Calculated properties

According to r2SCAN, La<sub>2</sub>Mg<sub>6</sub>Zn<sub>3</sub> (space group #189) has a width of the photon-energy range with hyperbolic dispersion of 0.00 eV and a mean imaginary part of the interband dielectric function from 800 to 2500 nm of 52.
At the r2SCAN level, MnCuZnGa (space group #47) shows a width of the photon-energy range with hyperbolic dispersion of 0.00 eV and a mean imaginary part of the interband dielectric function from 800 to 2500 nm of 36.
At the r2SCAN level, La<sub>2</sub>ScAg<sub>2</sub> (space group #127) shows a width of the photon-energy range with hyperbolic dispersion of 0.00 eV and a mean imaginary part of the interband dielectric function from 800 to 2500 nm of 48.
At the r2SCAN level, Sr<sub>2</sub>ZnIn (space group #123) shows a width of the photon-energy range with hyperbolic dispersion of 0.00 eV and a mean imaginary part of the interband dielectric function from 800 to 2500 nm of 41.
According to r²SCAN+rVV10, La6Sb2PSe3 (space group C2/m) has a width of the photon-energy range with hyperbolic dispersion of 0.00 eV and a mean imaginary part of the interband dielectric function from 800 to 2500 nm of 4.0.
At the r2SCAN level, Sc<sub>6</sub>AsP<sub>2</sub>S<sub>3</sub> (space group #12) shows a width of the photon-energy range with hyperbolic dispersion of 0.00 eV and a mean imaginary part of the interband dielectric function from 800 to 2500 nm of 3.9.
According to r2SCAN, ScAuAl (space group #189) has a width of the photon-energy range with hyperbolic dispersion of 0.20 eV and a mean imaginary part of the interband dielectric function from 800 to 2500 nm of 29.
According to r2SCAN, LaMg<sub>4</sub>Pt<sub>2</sub> (space group #136) has a width of the photon-energy range with hyperbolic dispersion of 0.00 eV and a mean imaginary part of the interband dielectric function from 800 to 2500 nm of 39.
According to r2SCAN, Ta<sub>4</sub>NbMn (space group #123) has a width of the photon-energy range with hyperbolic dispersion of 0.00 eV and a mean imaginary part of the interband dielectric function from 800 to 2500 nm of 39.
According to r2SCAN, Pt<sub>2</sub>Ge<sub>3</sub> (space group #11) has a width of the photon-energy range with hyperbolic dispersion of 0.00 eV and a mean imaginary part of the interband dielectric function from 800 to 2500 nm of 35.
At the r2SCAN level, Mg2ZrZn (space group Pmmm) shows a width of the photon-energy range with hyperbolic dispersion of 0.00 eV and a mean imaginary part of the interband dielectric function from 800 to 2500 nm of 28.
According to r2SCAN, ZnGa<sub>4</sub>Al<sub>4</sub> (space group #139) has a width of the photon-energy range with hyperbolic dispersion of 0.00 eV and a mean imaginary part of the interband dielectric function from 800 to 2500 nm of 79.
According to r2SCAN, YScMg<sub>2</sub>Au<sub>4</sub> (space group #166) has a width of the photon-energy range with hyperbolic dispersion of 0.00 eV and a mean imaginary part of the interband dielectric function from 800 to 2500 nm of 27.
At the r2SCAN level, Ni<sub>2</sub>IrSn (space group #123) shows a width of the photon-energy range with hyperbolic dispersion of 0.00 eV and a mean imaginary part of the interband dielectric function from 800 to 2500 nm of 44.
At the r2SCAN level, SrMg9Al2 (space group I41/amd) shows a width of the photon-energy range with hyperbolic dispersion of 0.00 eV and a mean imaginary part of the interband dielectric function from 800 to 2500 nm of 69.
At the r2SCAN level, Mg4TaPt5 (space group P4/mmm) shows a width of the photon-energy range with hyperbolic dispersion of 0.00 eV and a mean imaginary part of the interband dielectric function from 800 to 2500 nm of 43.
According to r2SCAN, PtTi<sub>6</sub>N<sub>4</sub> (space group #63) has a width of the photon-energy range with hyperbolic dispersion of 0.00 eV and a mean imaginary part of the interband dielectric function from 800 to 2500 nm of 43.
At the r2SCAN level, La<sub>3</sub>Pd<sub>2</sub>Al<sub>4</sub> (space group #12) shows a width of the photon-energy range with hyperbolic dispersion of 0.00 eV and a mean imaginary part of the interband dielectric function from 800 to 2500 nm of 39.
At the r2SCAN level, Fe<sub>2</sub>Rh<sub>5</sub>Pd (space group #139) shows a width of the photon-energy range with hyperbolic dispersion of 0.00 eV and a mean imaginary part of the interband dielectric function from 800 to 2500 nm of 68.
At the r2SCAN level, La<sub>3</sub>Ni<sub>4</sub>Sn<sub>2</sub> (space group #12) shows a width of the photon-energy range with hyperbolic dispersion of 0.00 eV and a mean imaginary part of the interband dielectric function from 800 to 2500 nm of 33.
At the r2SCAN level, monoclinic LaCu<sub>6</sub> shows a width of the photon-energy range with hyperbolic dispersion of 0.00 eV and a mean imaginary part of the interband dielectric function from 800 to 2500 nm of 52.
According to r2SCAN, Zr<sub>2</sub>Pt<sub>4</sub>Zn<sub>3</sub> (space group #12) has a width of the photon-energy range with hyperbolic dispersion of 0.00 eV and a mean imaginary part of the interband dielectric function from 800 to 2500 nm of 34.
At the r2SCAN level, Ca<sub>2</sub>Pd<sub>5</sub>Sb<sub>2</sub> (space group #123) shows a width of the photon-energy range with hyperbolic dispersion of 0.00 eV and a mean imaginary part of the interband dielectric function from 800 to 2500 nm of 24.
According to r2SCAN, Ti<sub>6</sub>Nb<sub>2</sub>Al (space group #12) has a width of the photon-energy range with hyperbolic dispersion of 0.00 eV and a mean imaginary part of the interband dielectric function from 800 to 2500 nm of 55.
According to r2SCAN, Y<sub>2</sub>PdPt (space group #123) has a width of the photon-energy range with hyperbolic dispersion of 0.00 eV and a mean imaginary part of the interband dielectric function from 800 to 2500 nm of 10.
According to r2SCAN, Zr<sub>3</sub>AuC (space group #63) has a width of the photon-energy range with hyperbolic dispersion of 0.00 eV and a mean imaginary part of the interband dielectric function from 800 to 2500 nm of 34.
At the r2SCAN level, SrPd2Al3 (space group P6/mmm) shows a width of the photon-energy range with hyperbolic dispersion of 0.00 eV and a mean imaginary part of the interband dielectric function from 800 to 2500 nm of 43.
According to r2SCAN, Y3RuRh2 (space group P4/mmm) has a width of the photon-energy range with hyperbolic dispersion of 0.00 eV and a mean imaginary part of the interband dielectric function from 800 to 2500 nm of 32.
At the r2SCAN level, BaPd<sub>5</sub>As<sub>3</sub> (space group #63) shows a width of the photon-energy range with hyperbolic dispersion of 0.00 eV and a mean imaginary part of the interband dielectric function from 800 to 2500 nm of 36.
According to r2SCAN, Sc<sub>2</sub>RuPt (space group #123) has a width of the photon-energy range with hyperbolic dispersion of 0.00 eV and a mean imaginary part of the interband dielectric function from 800 to 2500 nm of 47.
According to r2SCAN, HgZnF<sub>5</sub> (space group #15) has a width of the photon-energy range with hyperbolic dispersion of 0.90 eV and a mean imaginary part of the interband dielectric function from 800 to 2500 nm of 3.6.
At the r2SCAN level, FeCu<sub>5</sub>Ga<sub>2</sub> (space group #123) shows a width of the photon-energy range with hyperbolic dispersion of 0.00 eV and a mean imaginary part of the interband dielectric function from 800 to 2500 nm of 27.